DFT results

Compound & Space group & Case & Theory & Result \\
\hline
Mg2Cd3Se5 & R-3m & +3.6% shear strain between [1-100] and [11-20] & DFT-HSE06 & lowest optical phonon at the zone centre (negative if imaginary) 34.52 cm⁻¹ \\
CaCdAsH & P6_3mc & - & GAM & lowest optical phonon at the zone centre (negative if imaginary) 52.95 cm⁻¹ \\
Pb3ZnSeTe3 & Pm & - & BEEF-vdW & mean electron effective mass 0.29 electron masses \\
Sr2Rh & Fm-3m & - & DFT (LDA) & lowest optical phonon at the zone centre (negative if imaginary) 107.5 cm⁻¹ \\